CCSD(T)//ωB97X-D3(BJ) gives the homogeneous gas reaction in which Al(CH3)2Cl and GeH4 swap ligands to yield AlH(CH3)Cl and GeH3CH3 (remark: not checked against measurements) a ΔrH(298 K) of 18.0 kJ/mol.
DD-PBE0 + transition-state theory with r2SCAN prefactors predicts that missing oxygen atom in amorphous In-Ga-Zn oxide with In, Ga and Zn in the atomic ratio 2:3:1 (mean over sites) (remark: a learned potential made the glass; not checked against measurements; in r2SCAN it would probably ionise first at most sites; a larger cell would probably lower r2SCAN's barrier at most sites) has a lg(k/s⁻¹) of lowest-barrier vacancy hopping at 100 °C in charge state 0 of -11.9, a lg(k/s⁻¹) of lowest-barrier vacancy hopping at 250 °C in charge state 0 of -4.5 and a lg(k/s⁻¹) of lowest-barrier vacancy hopping at 400 °C in charge state 0 of -0.4.
HSE06 ΔSCF on r2SCAN+rVV10 geometries gives a C atom (in CH3In; bonded to 3 H and In) of reacted InMe3 (split into CH3ClIn (with Cl from the slab, on Si) and C2H6 (with no bond to the surface)) on Si0.5Ge0.5(100)-(2×1) slab whose dimer atoms each carry one Cl (coverage 0.82 per nm²) (remark: its lab check passed, but had no case like this; one random arrangement of the alloy; other products may be lower) a C 1s BE (vs. E_vac of the adsorbate-free surface, one-point calibration to experiment) of 288.84 eV.
HSE06 hybrid DFT predicts that O_i near the a-HfO2/a-InGaZnO4 interface (5.9 Å into the amorphous InGaZnO4 from interface 2, bonded to 1 In + 1 O + 1 Zn at charge 0, bonded to 1 Ga + 1 In + 1 Zn at charge -2) (remark: one site in one model; a metastable level; the glass itself may hold the carrier; its depth differs with its charge; this method missed its lab check; includes rebonding) has a mass-weighted structural difference between the equilibrium geometries in charge states 0 and -1 of 17.0 amu^½ Å.
r2SCAN+rVV10 gives GaEt3 adsorbed on bare β-Si3N4(0001) (coverage 0.67 per nm², intact) (remark: not checked against measurements; partly dissociated, with a bond stretched by over 18%; the surface is metastable, as it has a lower form; at best metastable, as a reacted form is lower in r2SCAN+rVV10) an E_slab+ads − E_slab − E_ads,free of -3.67 eV.
rev-vdW-DF2 gives an ordered monolayer of the alkyne C10H18 (R-C≡CH → RCC* + ½ H2, R = octyl) on bare (110) surface of RuAl (3.19 molecules per nm², 2 per cell) (remark: r2SCAN+rVV10's magnetism here may be an artefact) a number of gauche defects in the chains of 0 per cell, an average number of molecule–surface bonds of 3.5 per molecule, an average length of the bonds between the molecule's carbon and surface ruthenium of 2.05 angstrom and a bond distance between the adsorbate C and the surface Al of 2.29 angstrom.
r2SCAN-D4/SMD//B3LYP-D4 gives HF-induced splitting of Si(GeH3)3-GeH3 (SiGe model cluster) at its Si–Ge bond with H3O⁺ as co-reactant under aqueous conditions (3 further explicit waters, etchant at 1 mol/L, its parts already together, direct path with no adduct) (remark: this method missed its lab check; the change with temperature is unreliable; ωB97M-V's barriers for Ge and SiGe are far above those from measured etch rates) a log10 k (Eyring, per bond, k in s⁻¹, 80 °C, 1 M preassociated etchant) of -10.9.
DD-r2SCAN predicts that Be on Al's site next to a vacancy of N in wurtzite AlN [P63mc] (net spin 0 μB at charge 0 and 1 μB at charge -1) (remark: such barriers missed their lab check, and real ones can be far lower) has a Marcus activation energy for electron capture by the defect in charge state 0 of 0.01 eV.
r2SCAN+rVV10 with HSE06 band edges gives K on As's site in monoclinic As2Se3 [P21/c] (on the 4e site with 3 Se neighbours at a mean 2.42 Å) (remark: a further charge may be stable) a highest stable charge state of 0.00 e and a lowest stable charge state of -2 e.
PBEsol on r2SCAN geometries predicts that an Ir_{i} center in Nb (niobium metal) [#229] (remark: not checked against measurements) has an Ir defect formation energy (reference: elemental bulk Ir) of 2.29 eV.
HSE06 hybrid DFT predicts that B-vacancy-assisted migration of B-site Sc in c-boron nitride (path: the lowest for long-range travel, charge -3) (remark: not checked against measurements) has a ΔP_min, lowest principal value of the transition-state elastic dipole tensor less the orientational average of the ground-state one (P > 0 for expansion) of -23.9 eV, an intermediate principal value of the saddle-point elastic dipole tensor relative to the orientation-averaged ground state (positive = expansive) of 1.2 eV and a highest principal value of the activation elastic dipole tensor (saddle point minus orientation-averaged ground state, positive for expansion) of 23.9 eV.
r2SCAN meta-GGA predicts that an O atom (bonded to 1 In and 2 Ga; 3.57 Å from the defect) at an O vacancy (charge +2; the missing O was bonded to 1 In and 2 Ga; nearest metals Ga at 2.1 Å, In at 2.1 Å, Ga at 2.6 Å, Ga at 3.0 Å and In at 3.5 Å) in amorphous indium gallium zinc oxide with an atomic ratio of In:Ga:Zn = 1:4:1 (remark: not checked against measurements; a learned potential made the glass; without the cell's charged background, about 0.2 eV higher per unit of positive charge; with the core hole its sign may differ) has an initial-state oxygen 1s core-electron binding energy minus its mean value in the film without defects of -0.20 eV and an initial-state ΔBE(O 1s) vs. the same atom without the defect of -0.15 eV.
r2SCAN+rVV10 predicts that the reaction O-Ni(acac)* + H2O → O-Ni(OH)* + Hacac (co-reactant's ligand exchange; following O-H* + Ni(acac)2 → O-Ni(acac)* + Hacac; the grafted Ni is bonded to one O and one OH of the surface) on α-cristobalite SiO2(101) with 4.9 single silanols per nm² (1.63 nm² cell) has a zero-point correction to E_ads before reaction of 0.11 eV and a ZPE correction to the reaction energy, separated reactants → separated products of 0.05 eV.
RPBE on r2SCAN geometries gives Ti on Al's site in Mo3Al [Pm-3n] (rich limits set by the pure elements or spontaneous vacancies, ignoring other compounds) (remark: not checked against measurements) a defect formation energy of dissolved Ti, Mo-rich chemical potentials, bulk Ti reference of -0.10 eV and a defect formation energy of dissolved Ti, Al-rich chemical potentials, bulk Ti reference of 0.83 eV.
HSE06 hybrid DFT predicts that magnesium on the hafnium site near the interface of a-HfO2 on a-InGaZn4O7 (0.7 Å into the amorphous HfO2 from interface 1, at a site bonded to 5 O, Fermi level at the VBM of amorphous InGaZn4O7, against hcp Mg and hcp Hf) (remark: one site in one model; not converged with the cell's size; a hybrid's energy for a metal is a doubtful reference; not checked against measurements) has a ΔHf (q = +2) of 2.76 eV and a ΔHf (q = -2) of 9.14 eV.
ωB97M-V//ωB97X-D3(BJ) predicts that the reactant adduct in the vapor-phase ligand-exchange step TaH2F3 + BH3 → TaH3F2 + BH2F (singlet) (remark: not checked against measurements) has an enthalpy change from the free reactants at 298 K of -176.2 kJ/mol.
DD-RSH-CAM gives a P_{O} center in m-zirconium oxide (on the 4e site with 3 Zr + 1 O neighbours at a mean 2.21 Å) (remark: this method missed its lab check) a highest stable charge state of 7 e.
ωB97M-V//ωB97X-D3(BJ) gives the gas-phase reaction MoH2Cp2 + Si(NH2)(OSiH3)3 → MoH(NH2)Cp2 + SiH(OSiH3)3 (second reactant: a molecular model of an amino group on oxide; surface modeled: silicon oxynitride) (remark: not checked against measurements; part of the path wasn't followed, so the barrier may be higher) a singlet TS enthalpy relative to isolated reactants (T = 298 K) of 182.2 kJ/mol.
r2SCAN+rVV10 predicts that the reaction 1/2 O2(g) → O(surface) on rearranged form of bare C54-TiSi2(001), after adsorbing 5.1 O per nm² (1.57 nm² cell) (remark: not checked against measurements; a rebuilt layer, which a real surface needn't reach) has a mean ΔE_rxn from zero up to this coverage of -4.23 eV and a mean ΔE_rxn from 3.8 nm⁻² up to this coverage of -4.16 eV.
LAK with a full core hole on r2SCAN geometries gives an O atom (neighbours In at 2.07 Å (which has 5 O), In at 2.07 Å (6 O), In at 2.26 Å (6 O), In at 2.48 Å (6 O); 2.74 Å from the defect) at an O vacancy (charge +2; the missing O was bonded to 1 In and 2 Zn; nearest metals In at 2.2 Å, Zn at 2.3 Å, Zn at 2.5 Å, In at 3.2 Å and In at 3.7 Å) in amorphous In-Zn oxide (In:Zn = 5:1) (1 eV broadening, energy scale calibrated to ZnO's measured peak) (remark: such values missed their lab check; a learned potential made the glass) a X-ray absorption onset E_onset at the O K edge (0.25 Mb criterion) of 530.62 eV, an absorption-weighted mean photon energy ⟨E⟩ at the O K edge from 528 to 548 eV of 538.35 eV, a position of the 1st of 3 absorption peaks at the O K edge of 533.6 eV, an O K-edge absorption peak energy (2nd of 3 peaks) of 540.1 eV and an O K-edge XANES peak position (peak 3 of 3) of 546.6 eV.
G0W0@ωB97X-D3(BJ)//ωB97X-D3(BJ) predicts that gaseous TiCl3(dmp) (name: trichloro(3-dimethylaminopropyl)titanium) (remark: not checked against measurements) has an IE of occupied level 19, numbered from the top with degenerate levels merged of 22.6 eV, an IE of occupied level 20, numbered from the top with degenerate levels merged of 23.8 eV, an IE of occupied level 21, numbered from the top with degenerate levels merged of 23.8 eV, an IE of occupied level 22, numbered from the top with degenerate levels merged of 24.2 eV, an IE of occupied level 23, numbered from the top with degenerate levels merged of 25.2 eV and an IE of occupied level 24, numbered from the top with degenerate levels merged of 29.7 eV.
RPBE//rev-vdW-DF2 predicts that cyclo[CCHCHCHCH]_ads → cyclo[CCCHCHCH]_ads + H_ads at the Si/Ti-terminated Ti5Si3(0001) surface (remark: not checked against measurements; the program warned about an electronic state) has a reaction energy E_rxn, non-interacting separate adsorbates of -1.49 eV.
r2SCAN on HSE06 geometries predicts that the (Li_{Ga} + S_{N}) complex in wurtzite gallium(III) nitride (charge +1, spin 1, about Cs symmetry, nucleus: N with 4 Ga at 1.94 to 1.96 Å, 3.0 Å from the atom with the most spin, mean of 2 alike) has a ¹⁴N nuclear quadrupole coupling constant of 0.24 MHz and a net spin within the atom's Voronoi cell of 0.050 electrons.
DD-RSH-CAM gives a H_{i} center in hexagonal molybdenum(IV) telluride a nearest-neighbor H-Mo distance (charge state +1) of 1.99 angstrom and a nearest-neighbor H-Mo distance (charge state 0) of 1.88 angstrom.